Simulation summary

Calculations on single Rh atom on freestanding pristine monolayer 1T-HfSe2 with HSE06+rVV10 on r2SCAN+rVV10 geometries (remark: the same calculation in r2SCAN+rVV10 missed its lab check) yield a binding strength at the deepest site, measured from the isolated atom (positive if bound) of 3.82 eV.
With r²SCAN, we obtain for the C-N pair (interstitial C and interstitial N) in Cu [Fm-3m] (108-site supercell, 2.81 Å apart, sharing 2 host neighbours, C beside 6 Cu, N beside 6 Cu) (remark: not checked against measurements) a binding energy of the complex (positive if association is favoured) of -0.327 eV.
With r2SCAN+rVV10, we obtain for single Al atom on free-standing ML 1H-MoS2 with a pair of nearest-neighbour vacant S columns (remark: this method missed its lab check) a binding strength at the deepest site, measured from the isolated atom (positive if bound) of 3.31 eV, an energy of the transition state for crossing the sheet, with the free atom as zero of -2.07 eV, a lowest-energy-site energy with respect to bulk aluminum of 0.42 eV, an energy of the penetration transition state referenced to bulk Al of 1.67 eV, a relative energy of the deepest site (zero: adatom on pristine sheet) of -1.74 eV and a saddle-point energy for permeation through the sheet, relative to an adatom on the pristine sheet of -0.49 eV.
With r2SCAN+rVV10, we obtain for one Pb atom on free-standing monolayer h-BN with a four-atom hole (one B and its three neighbours) (remark: this method missed its lab check) a binding strength at the deepest site, measured from the isolated atom (positive if bound) of 1.02 eV, a lowest-energy-site energy with respect to bulk lead of 2.08 eV and a relative energy of the deepest site (zero: adatom on pristine sheet) of -0.49 eV.
With rev-vdW-DF2 on r2SCAN+rVV10 geometries, we obtain for one Ag atom on free-standing monolayer 1H-MoSe2 with one Se vacancy in the upper face (remark: the same calculation in r2SCAN+rVV10 missed its lab check) a binding strength at the deepest site, measured from the isolated atom (positive if bound) of 2.36 eV, an energy of the transition state for crossing the sheet, with the free atom as zero of 2.42 eV, a relative energy of the deepest site (zero: adatom on pristine sheet) of -1.66 eV and a saddle-point energy for permeation through the sheet, relative to an adatom on the pristine sheet of 3.12 eV.
Calculations on the substitutional In-Rh pair (both on Ag sites) in cubic Ag [Fm-3m] (108-site supercell, pair separation 4.13 Å, lattice-site separation 4.11 Å, 4 common host neighbors) with RPBE on rescaled r2SCAN geometries (remark: the same calculation in r2SCAN missed its lab check on indium's pairs in Cu and Ag; may not be converged with the k-mesh) yield a binding energy of the complex (positive if association is favoured) of -0.047 eV.
Calculations on lone W adatom on a suspended 1H-MoS2 sheet, one layer thick, strained 4% in biaxial tension, with two nearest S vacancies on opposite surfaces with rev-vdW-DF2 on r2SCAN+rVV10 geometries (remark: the same calculation in r2SCAN+rVV10 missed its lab check) yield a binding strength at the deepest site, measured from the isolated atom (positive if bound) of 6.82 eV, an energy of the transition state for crossing the sheet, with the free atom as zero of -5.02 eV, a relative energy of the deepest site (zero: adatom on pristine sheet) of -1.47 eV and a saddle-point energy for permeation through the sheet, relative to an adatom on the pristine sheet of 0.33 eV.
With RPBE on r2SCAN+rVV10 geometries, we obtain for one Bi atom on a perfect InSe monolayer without a substrate (remark: the same calculation in r2SCAN+rVV10 missed its lab check) a binding strength at the deepest site, measured from the isolated atom (positive if bound) of -0.05 eV and an energy of the transition state for crossing the sheet, with the free atom as zero of 1.97 eV.
Calculations on one W atom on free-standing monolayer 1T-PtSe2 with one Pt vacancy with r2SCAN+rVV10 (remark: this method missed its lab check; may not be converged; the atom pulls one of the sheet's from its place; a much deeper state that heals the lattice may be missing) yield a binding strength at the deepest site, measured from the isolated atom (positive if bound) of 10.55 eV and a lowest-energy-site energy with respect to bulk tungsten of -2.19 eV.
With RPBE on r2SCAN+rVV10 geometries, we obtain for a single Bi atom on freestanding monolayer h-BN with a single B vacancy whose 3 rim atoms are exchanged for O (remark: the same calculation in r2SCAN+rVV10 missed its lab check) a binding strength at the deepest site, measured from the isolated atom (positive if bound) of -0.12 eV, an energy of the transition state for crossing the sheet, with the free atom as zero of 5.89 eV, a relative energy of the deepest site (zero: adatom on pristine sheet) of 0.00 eV and a saddle-point energy for permeation through the sheet, relative to an adatom on the pristine sheet of 5.78 eV.
With HSE06+rVV10 on r2SCAN+rVV10 geometries, we obtain for one Mo atom on free-standing monolayer 1H-MoS2 with two neighbouring empty S columns (remark: the same calculation in r2SCAN+rVV10 missed its lab check) a binding strength at the deepest site, measured from the isolated atom (positive if bound) of 5.04 eV and a relative energy of the deepest site (zero: adatom on pristine sheet) of -3.83 eV.
With r²SCAN, we obtain for the H-N pair (interstitial H and interstitial N) in Mo [Im-3m] (108-site supercell) (remark: not checked against measurements; the interaction reaches far, so further shells and periodic images may matter) a binding energy of the lowest-energy configuration found (positive = attractive) of 0.094 eV.
Calculations on one titanium atom on an unsupported 1T-TiS2 monolayer with two sulfur vacancies, one on each side, at the closest possible distance with RPBE on r2SCAN+rVV10 geometries (remark: the same calculation in r2SCAN+rVV10 missed its lab check; includes a lasting relaxation of the sheet; the empty opening is metastable) yield a binding strength at the deepest site, measured from the isolated atom (positive if bound) of 4.98 eV, an energy of the transition state for crossing the sheet, with the free atom as zero of -4.07 eV, a relative energy of the deepest site (zero: adatom on pristine sheet) of 0.35 eV and a saddle-point energy for permeation through the sheet, relative to an adatom on the pristine sheet of 1.25 eV.
Calculations on an isolated Sb adatom on free-standing graphene containing a Stone-Wales defect with HSE06+rVV10 on r2SCAN+rVV10 geometries (remark: the same calculation in r2SCAN+rVV10 missed its lab check) yield a binding strength at the deepest site, measured from the isolated atom (positive if bound) of 0.46 eV, an energy of the transition state for crossing the sheet, with the free atom as zero of 6.27 eV, a relative energy of the deepest site (zero: adatom on pristine sheet) of -0.27 eV and a saddle-point energy for permeation through the sheet, relative to an adatom on the pristine sheet of 6.46 eV.
With r2SCAN+rVV10 on rev-vdW-DF2 geometries, we obtain for lone potassium adatom on suspended monolayer 1H-TaS2 with one oxygen dopant replacing an S atom of the upper face (remark: this method missed its lab check; noisy, as this method makes the sheet falsely magnetic) a binding strength at the deepest site, measured from the isolated atom (positive if bound) of 3.84 eV, an energy of the transition state for crossing the sheet, with the free atom as zero of 4.42 eV, a relative energy of the deepest site (zero: adatom on pristine sheet) of -0.33 eV and a saddle-point energy for permeation through the sheet, relative to an adatom on the pristine sheet of 7.93 eV.
Calculations on Ir single atom + V_S(top) + V_S(bottom), same column, in free-standing 1H-MoS2 monolayer with r2SCAN+rVV10 (remark: this method missed its lab check) yield a binding strength at the deepest site, measured from the isolated atom (positive if bound) of 5.33 eV, an energy of the transition state for crossing the sheet, with the free atom as zero of -3.53 eV, a lowest-energy-site energy with respect to bulk iridium of 2.25 eV, an energy of the penetration transition state referenced to bulk Ir of 4.05 eV, a relative energy of the deepest site (zero: adatom on pristine sheet) of -2.13 eV and a saddle-point energy for permeation through the sheet, relative to an adatom on the pristine sheet of -0.33 eV.
Calculations on V adatom on freestanding N-doped divacancy graphene with 4 N atoms substituted at the vacancy edge with RPBE on r2SCAN+rVV10 geometries (remark: the same calculation in r2SCAN+rVV10 missed its lab check) yield a binding strength at the deepest site, measured from the isolated atom (positive if bound) of 6.92 eV, an energy of the transition state for crossing the sheet, with the free atom as zero of -6.66 eV, a relative energy of the deepest site (zero: adatom on pristine sheet) of -6.26 eV and a saddle-point energy for permeation through the sheet, relative to an adatom on the pristine sheet of -6.00 eV.
Calculations on one In atom on free-standing monolayer 1T-TiS2 with two S vacancies, one in each face and as close as they can be with RPBE on r2SCAN+rVV10 geometries (remark: the same calculation in r2SCAN+rVV10 missed its lab check; includes a lasting relaxation of the sheet; the empty opening is metastable; a site away from the opening is lower) yield a binding strength at the deepest site, measured from the isolated atom (positive if bound) of 2.40 eV and a relative energy of the deepest site (zero: adatom on pristine sheet) of -0.02 eV.
Calculations on Ti single atom on freestanding graphene with a V6 hole (one C6 ring removed) edged by 6 substitutional O atoms with r2SCAN+rVV10 (remark: this method missed its lab check; a lower state that displaces an atom of the sheet isn't counted) yield a binding strength at the deepest site, measured from the isolated atom (positive if bound) of 1.70 eV, a lowest-energy-site energy with respect to bulk titanium of 3.17 eV and a relative energy of the deepest site (zero: adatom on pristine sheet) of -0.20 eV.
With r²SCAN, we obtain for the Si-N pair (Si on Al's site and interstitial N) in Al [Fm-3m] (108-site supercell, 4.37 Å apart, sharing 1 host neighbour, N beside 4 Al) (remark: not checked against measurements) a binding energy of the complex (positive if association is favoured) of -0.026 eV.
With r2SCAN+rVV10, we obtain for single Pd atom on freestanding graphene with a divacancy reconstructed into three pentagons and three heptagons (remark: this method missed its lab check) a binding strength at the deepest site, measured from the isolated atom (positive if bound) of 2.26 eV, an energy of the transition state for crossing the sheet, with the free atom as zero of 2.52 eV, a lowest-energy-site energy with respect to bulk palladium of 2.17 eV, an energy of the penetration transition state referenced to bulk Pd of 6.95 eV, a relative energy of the deepest site (zero: adatom on pristine sheet) of -0.75 eV and a saddle-point energy for permeation through the sheet, relative to an adatom on the pristine sheet of 4.03 eV.
Calculations on one Re atom on freestanding graphene with a single C vacancy surrounded by 3 substitutional N atoms in place of its rim atoms with HSE06+rVV10 on r2SCAN+rVV10 geometries (remark: the same calculation in r2SCAN+rVV10 missed its lab check; a second code binds it more weakly; a lower state that displaces an atom of the sheet isn't counted) yield a binding strength at the deepest site, measured from the isolated atom (positive if bound) of 4.06 eV.
Calculations on one Ru atom on a free-standing octahedral (1T) PtSe2 monolayer missing one Se atom from its upper face with r2SCAN+rVV10 (remark: this method missed its lab check) yield a binding strength at the deepest site, measured from the isolated atom (positive if bound) of 5.20 eV, a lowest-energy-site energy with respect to bulk ruthenium of 1.47 eV and a relative energy of the deepest site (zero: adatom on pristine sheet) of -2.18 eV.
With rev-vdW-DF2 on r2SCAN+rVV10 geometries, we obtain for one K atom on free-standing pristine monolayer 1T-HfS2 (remark: the same calculation in r2SCAN+rVV10 missed its lab check) a binding strength at the deepest site, measured from the isolated atom (positive if bound) of 2.65 eV.
Calculations on Au single atom on free-standing 1L h-BN with a four-atom vacancy cluster (one N plus three neighbours) whose 6 rim atoms are substituted by O with RPBE on r2SCAN+rVV10 geometries (remark: the same calculation in r2SCAN+rVV10 missed its lab check; a site away from the opening is lower) yield a binding strength at the deepest site, measured from the isolated atom (positive if bound) of -0.25 eV and a relative energy of the deepest site (zero: adatom on pristine sheet) of 0.06 eV.
Calculations on Sr single atom on free-standing 1L h-BN with a four-atom vacancy cluster (one N plus three neighbours) whose 6 rim atoms are substituted by O with r2SCAN+rVV10 (remark: this method missed its lab check) yield a binding strength at the deepest site, measured from the isolated atom (positive if bound) of 1.41 eV, a lowest-energy-site energy with respect to bulk strontium of 0.57 eV and a relative energy of the deepest site (zero: adatom on pristine sheet) of -1.19 eV.
Calculations on one Mn atom on a free-standing octahedral (1T) TiS2 monolayer missing one S atom from its upper face with HSE06+rVV10 on r2SCAN+rVV10 geometries (remark: the same calculation in r2SCAN+rVV10 missed its lab check; a site away from the opening is lower) yield a binding strength at the deepest site, measured from the isolated atom (positive if bound) of 2.88 eV and a relative energy of the deepest site (zero: adatom on pristine sheet) of 0.04 eV.
Calculations on one K atom on suspended single-layer 1H-MoSe2 containing one Mo vacancy with rev-vdW-DF2 on r2SCAN+rVV10 geometries (remark: the same calculation in r2SCAN+rVV10 missed its lab check) yield a binding strength at the deepest site, measured from the isolated atom (positive if bound) of 2.67 eV, an energy of the transition state for crossing the sheet, with the free atom as zero of -0.32 eV, a relative energy of the deepest site (zero: adatom on pristine sheet) of -1.40 eV and a saddle-point energy for permeation through the sheet, relative to an adatom on the pristine sheet of 0.95 eV.
With rev-vdW-DF2 on r2SCAN+rVV10 geometries, we obtain for single Ti atom on freestanding pristine monolayer 1T-ZrS2 (remark: the same calculation in r2SCAN+rVV10 missed its lab check; may not be converged) a binding strength at the deepest site, measured from the isolated atom (positive if bound) of 5.17 eV and an energy of the transition state for crossing the sheet, with the free atom as zero of -2.71 eV.
With rev-vdW-DF2 on r2SCAN+rVV10 geometries, we obtain for one V atom on suspended single-layer 1H-WSe2 containing one W vacancy (remark: the same calculation in r2SCAN+rVV10 missed its lab check) a binding strength at the deepest site, measured from the isolated atom (positive if bound) of 11.00 eV, an energy of the transition state for crossing the sheet, with the free atom as zero of -4.72 eV, a relative energy of the deepest site (zero: adatom on pristine sheet) of -9.23 eV and a saddle-point energy for permeation through the sheet, relative to an adatom on the pristine sheet of -2.95 eV.
Calculations on one In atom on free-standing monolayer h-BN with a 21.8° tilt boundary of pentagons and heptagons, with B-B bonds with rev-vdW-DF2 on r2SCAN+rVV10 geometries (remark: the same calculation in r2SCAN+rVV10 missed its lab check) yield a binding strength at the deepest site, measured from the isolated atom (positive if bound) of 0.75 eV, an energy of the transition state for crossing the sheet, with the free atom as zero of 6.19 eV, a relative energy of the deepest site (zero: adatom on pristine sheet) of -0.46 eV and a saddle-point energy for permeation through the sheet, relative to an adatom on the pristine sheet of 6.48 eV.
Calculations on single Mn atom on free-standing ML 1H-WS2 with an in-plane S divacancy, both vacancies in the top face at adjacent sites with rev-vdW-DF2 on r2SCAN+rVV10 geometries (remark: the same calculation in r2SCAN+rVV10 missed its lab check) yield a binding strength at the deepest site, measured from the isolated atom (positive if bound) of 3.25 eV, an energy of the transition state for crossing the sheet, with the free atom as zero of 0.10 eV, a relative energy of the deepest site (zero: adatom on pristine sheet) of -2.81 eV and a saddle-point energy for permeation through the sheet, relative to an adatom on the pristine sheet of 0.54 eV.